Computed values

1. a-InGaZnO4 at a low density of 5.53 g/cm³, In atom (bonded to 5 O; 3.53 Å from the defect) at interstitial H (charge -1; as a hydroxyl; nearest metals In at 2.6 Å, Ga at 2.6 Å, Ga at 3.1 Å, In at 3.3 Å and Ga at 3.4 Å): LAK on r²SCAN geometries (remark: such values missed their lab check, which had only other elements; a learned potential made the glass; metals trap two of the electrons, and in HSE06 such forms are almost never as stable as charge +1) QCC C_Q for In-115 230 MHz